Computed values

| Formula | Symmetry | expt. | Functional | net magnetic moment μ [μ_B/atom] |
|---|---|---|---|---|
| PuHfBr6 | C2/m | - | r2SCAN+rVV10 | 0.0 |
| Rb2NpSnSe4 | P2/m | - | r2SCAN+rVV10 | 0.0 |
| IrCuLa₂O₆ | P2₁/m | - | r2SCAN+U | 0.1 |
| CoLi₈N₃ | C2/m | - | r2SCAN | 0.0 |
| Gd₅C₂Cl₉ | P2₁/c | - | r2SCAN+rVV10 | 0.4 |
| NiV₃C | P2₁/m | - | r2SCAN | 0.0 |
| K4Pu3ZrSe8 | R-3m | - | r2SCAN+rVV10 | 1.0 |
| Sr2Cu3O4Cl2 | I4/mmm | - | r2SCAN | 0.1 |
| rutile-type NiF₂ | - | - | r2SCAN+U | 0.0 |
| VHg₃S₂F₆ | C2/m | - | r2SCAN+U+rVV10 | 0.1 |
| UY₂K₃Se₆ | C2/m | - | r2SCAN+rVV10 | 0.2 |
| C₁₅H₁₇ClCuN₂O₂ | P-1 | - | r2SCAN+rVV10 | 0.0 |
| AgPd₂Co | R-3m | - | r2SCAN | 0.6 |
| Cs2CrCl4F2 | C2/m | - | r2SCAN+U+rVV10 | 0.2 |
| IrCs₂S₂ | Immm | - | r2SCAN+rVV10 | 0.0 |
| Cs2ThPu3O12 | C2/m | - | r2SCAN | 0.3 |
| Zn₈Pt₂Co | Immm | - | r2SCAN | 0.0 |
| AgBr2 | C2/m | - | r2SCAN+rVV10 | 0.0 |
| AlNiCo₂C | P4/mmm | - | r2SCAN | 0.0 |
| AlTi | Pmma | - | r2SCAN | 0.0 |
| Au₈Cu₂V | C2/m | - | r2SCAN | 0.0 |
| Mn₃Cu₃Te₈ | R-3m | - | r2SCAN | 0.7 |
| Na3Cr3TaSe8 | R-3m | - | r2SCAN | 0.7 |
| PtCo₂K₂O₆ | C2/m | - | r2SCAN+U | 0.0 |
| SrEuTl2 | P4/mmm | - | r2SCAN | 0.0 |
| Pd₁₂Mn₃Y | P4/mmm | - | r2SCAN | 0.0 |
| Cu₄Fe | R-3m | Fe0.2Cu0.8 (alloy, fcc, Fm-3m): saturation moment per atom = 0.61 μB (nanostructure, per Fe atom, extrapolated to 0 K, nanocrystalline metastable alloy, magnetization) | r2SCAN | 0.0 |
| CoCuSiS₄ | Imma | - | r2SCAN | 0.0 |
| PdCo₇ | Fm-3m | - | r2SCAN | 1.7 |
| EuCeF₆ | Amm2 | - | r2SCAN | 0.9 |
| Cr₂MgO₆ | Amm2 | - | r2SCAN+U | 0.2 |
| ZrBr2 | P-1 | - | r2SCAN+rVV10 | 0.0 |